{"compound": "(0 0 1)-oriented zirconium monosulfide surface", "space_group": "P4/nmm, tetragonal", "system": "16.1 Å slab", "method": "PBEsol", "remark": "doubtful: it includes the strain energy of another functional's geometry", "specific surface energy [J/m²]": 0.5}
{"compound": "(0 1 0)-oriented ordered Mg0.75Zn0.25O surface", "space_group": "C2/m, monoclinic", "system": "4.5 Å slab", "method": "SevenNet-l3i5 (machine-learned potential)", "specific surface energy [J/m²]": 2.0}
{"compound": "(0 0 1)-oriented CrB-type BaPb surface", "system": "9.6 Å slab", "method": "PET-OMat-S (machine-learned potential)", "specific surface energy [J/m²]": 0.4}
{"compound": "(1 1 0)-oriented AlInGaPSb2 surface", "space_group": "C2221, orthorhombic", "system": "5.7 Å slab", "method": "PBEsol", "specific surface energy [J/m²]": 0.6}
{"compound": "Ga2NAs", "space_group": "Pmn21", "system": "(100) surface, 5.4 Å film", "method": "PET-OMat-S (machine-learned potential)", "specific surface energy [J/m²]": 0.6}
{"compound": "(1 0 0)-oriented PtPdGeSi surface", "space_group": "Pmn21, orthorhombic", "system": "3.6 Å slab", "method": "PBEsol", "specific surface energy [J/m²]": 1.2}
{"compound": "(1 0 0)-oriented PtAu5 surface", "space_group": "C2/m, monoclinic", "system": "14.2 Å slab", "method": "PBE", "specific surface energy [J/m²]": 0.8}
{"compound": "BaTa2O6", "space_group": "Pbam", "system": "(100) surface, 9.1 Å film", "method": "PBEsol", "specific surface energy [J/m²]": 0.8}
{"compound": "L12 Fe3Pt", "space_group": "Pm-3m", "system": "(111) surface, 6.4 Å film", "method": "SevenNet-l3i5 (machine-learned potential)", "specific surface energy [J/m²]": 1.6}
{"compound": "(10-11)-oriented iron sesquioxide surface", "space_group": "R-3c, rhombohedral", "system": "5.8 Å slab", "method": "PBEsol", "specific surface energy [J/m²]": 1.7, "expt.": "Fe2O3 (haematite, R-3c): mean surface energy = 1.357 J/m² (surface free energy in vacuo)"}
{"compound": "(0001)-oriented phenacite-type germanium(IV) nitride surface", "system": "4.6 Å slab", "method": "PBEsol", "specific surface energy [J/m²]": 2.2}
{"compound": "(0 0 1)-oriented Ta2VC3 surface", "space_group": "Immm, orthorhombic", "system": "9.2 Å slab", "method": "PBEsol", "specific surface energy [J/m²]": 3.8}
{"compound": "(1 0 0)-oriented ordered W0.5Mo0.5Si2 surface", "space_group": "C2/m, monoclinic", "system": "7.8 Å slab", "method": "optB88-vdW", "remark": "doubtful: it includes the strain energy of another functional's geometry", "specific surface energy [J/m²]": 2.4}
{"compound": "(0 0 1)-oriented D1a WNi4 surface", "system": "7.1 Å slab", "method": "MACE-MPA-0 (machine-learned potential)", "specific surface energy [J/m²]": 3.1}
{"compound": "(1 0 0)-oriented ordered Ge0.5Si0.5O2 surface", "space_group": "Pmn21, orthorhombic", "system": "6.9 Å slab", "method": "PBEsol", "remark": "doubtful: it includes the strain energy of another functional's geometry", "specific surface energy [J/m²]": 2.4}
{"compound": "(1 0 0)-oriented GaAl2Sb3 surface", "space_group": "Imm2, orthorhombic", "system": "4.4 Å slab", "method": "revPBE+D3", "remark": "doubtful: it includes the strain energy of another functional's geometry", "specific surface energy [J/m²]": 0.6}
{"compound": "(0 1 0)-oriented AuCuIn8 surface", "space_group": "C222, orthorhombic", "system": "6.0 Å slab", "method": "PBEsol", "specific surface energy [J/m²]": 0.5}
{"compound": "(11-20)-oriented ordered Cd0.2Zn0.8Se surface", "space_group": "R3m, rhombohedral", "system": "4.0 Å slab", "method": "PET-OMat-S (machine-learned potential)", "specific surface energy [J/m²]": 0.2}
{"compound": "(0 0 1)-oriented ordered W0.6Mo0.4Si2 surface", "space_group": "Fmmm, orthorhombic", "system": "11.4 Å slab", "method": "PBE", "specific surface energy [J/m²]": 2.3}
{"compound": "(11-20)-oriented LaLuCO surface", "space_group": "R3m, rhombohedral", "system": "3.6 Å slab", "method": "revPBE+D3(BJ)", "remark": "doubtful: it includes the strain energy of another functional's geometry", "specific surface energy [J/m²]": 1.5}
{"compound": "(0 1 0)-oriented InGaAlSb3 surface", "space_group": "Imm2, orthorhombic", "system": "8.9 Å slab", "method": "MACE-MPA-0 (machine-learned potential)", "specific surface energy [J/m²]": 0.4}
{"compound": "(1 0 0)-oriented CaPd2As2 surface", "space_group": "I4/mmm, tetragonal", "system": "6.4 Å slab", "method": "MACE-MPA-0 (machine-learned potential)", "specific surface energy [J/m²]": 0.7}
{"compound": "(11-20)-oriented ordered Ga0.6Al0.4P surface", "space_group": "R3m, rhombohedral", "system": "5.8 Å slab", "method": "SevenNet-l3i5 (machine-learned potential)", "specific surface energy [J/m²]": 0.8}
{"compound": "(11-20)-oriented FeCoNi surface", "space_group": "P3m1, trigonal", "system": "3.7 Å slab", "method": "LDA", "remark": "doubtful: it includes the strain energy of another functional's geometry", "specific surface energy [J/m²]": 3.3}
{"compound": "(11-20)-oriented Zn3SSe2 surface", "space_group": "P3m1, trigonal", "system": "8.0 Å slab", "method": "PET-OMAD-S (machine-learned potential)", "specific surface energy [J/m²]": 0.4}
{"compound": "NaGdSSe", "space_group": "R3m", "system": "(11-20) surface, 4.1 Å film", "method": "PBEsol", "specific surface energy [J/m²]": 0.7}
{"compound": "D019 MgCd3", "space_group": "P63/mmc", "system": "(0001) surface, 10.1 Å film", "method": "PET-OMat-S (machine-learned potential)", "specific surface energy [J/m²]": 0.4}
{"compound": "(0 1 0)-oriented PdNi3Si4 surface", "space_group": "P21/m, monoclinic", "system": "3.4 Å slab", "method": "PBE", "specific surface energy [J/m²]": 1.6}
{"compound": "(1 0 0)-oriented orthorhombic ruthenium diboride surface", "system": "8.6 Å slab", "method": "PBEsol", "specific surface energy [J/m²]": 2.9}
{"compound": "LiAgCl2", "space_group": "P4/mmm", "system": "(110) surface, 5.3 Å film", "method": "PBEsol", "specific surface energy [J/m²]": 0.1}
{"compound": "(0 0 1)-oriented C49 titanium disilicide surface", "space_group": "Cmcm, orthorhombic", "system": "8.9 Å slab", "method": "rSCAN", "remark": "doubtful: it includes the strain energy of another functional's geometry", "specific surface energy [J/m²]": 1.7}
{"compound": "(0 0 1)-oriented HfSnO4 surface", "space_group": "P21/c, monoclinic", "system": "10.7 Å slab", "method": "LDA", "remark": "doubtful: it includes the strain energy of another functional's geometry", "specific surface energy [J/m²]": 1.8}